Computed values

When LaTeF [P-6m2] is calculated with DFT-r2SCAN, the field gradient Vzz (La) is 8.48 ×10²¹ V/m², the field gradient's asymmetry (La) is 0.00, the quadrupole coupling size (La) is 42.2 MHz, the highest NQR line (La) is 9.05 MHz, the field gradient Vzz (Te) is 7.54 ×10²¹ V/m² and the field gradient's asymmetry (Te) is 0.00. When BaGaAl [C2] is calculated with DFT-r2SCAN, the nearest neighbours (Ga–Al) is 2.54 Å, the nearest neighbours (Ba–Ga) is 3.35 Å and the nearest neighbours (Ba–Al) is 3.42 Å.